Simulation summary

DD-RSH-CAM gives substitutional Pt on the Zr site (Pt_{Zr}) in HfZrO4 [#4] (ordered alloy) a d_min(Pt–O), q = +3 of 1.94 Å, an off-center displacement of Pt (charge state +3) of 0.32 Å, a d_min(Pt–O), q = +1 of 1.95 Å, an off-center displacement of Pt (charge state +1) of 0.38 Å, a d_min(Pt–O), q = 0 of 1.97 Å and an off-center displacement of Pt (charge state 0) of 0.35 Å.
binary-encounter-Bethe (BEB) theory on Hartree-Fock orbitals with an ωB97M-V threshold gives gaseous CrCpF (name: (cyclopentadienyl)fluorochromium) (remark: not checked against measurements) a total electron-impact ionization cross section at 50 eV of 13.0 Å², a total electron-impact ionization cross section at 70 eV of 14.1 Å², a total electron-impact ionization cross section at 100 eV of 14.2 Å², a total electron-impact ionization cross section at 200 eV of 11.8 Å², a total electron-impact ionization cross section at 500 eV of 7.27 Å² and a total electron-impact ionization cross section at 1000 eV of 4.51 Å².
DD-PBE0 on HSE06 geometries gives a pair made of substitutional F on the O site and substitutional La on the Al site (F_{O}–La_{Al}) in α-Al2O3 (charge 0, spin 1/2, about C1 symmetry, nucleus: O with 4 Al at 1.86 to 2.07 Å, 2.03 Å from the atom with the most spin) (remark: this charge is never the stable one) a ¹⁷O A_iso of -104 MHz, an axial component of the ¹⁷O hyperfine tensor, (A∥ − A_iso)/2 of -8.01 MHz, a ¹⁷O quadrupolar coupling constant C_Q of 2.66 MHz and a net spin within the atom's Voronoi cell of 0.075 electrons.
r2SCAN+rVV10 predicts that the band of the antisymmetric Si-N stretch of N bonded to Hf and two Si (one mode per cell) at the reacting site after the step N-HfCl2(NH2)* + NH3 → N-HfCl(NH2)2* + HCl (earlier: HfCl4 binds at N-H and loses Cl as HCl, then NH3 replaces the grafted group's Cl with NH2, releasing HCl) on β-Si3N4(0001) surface terminated with 6.0 NH2 and 6.0 NH per nm² (1.5 nm² surface cell) (remark: not checked against measurements; the product may have lower forms) has an infrared intensity per cell for polarization perpendicular to the surface of 61 km/mol.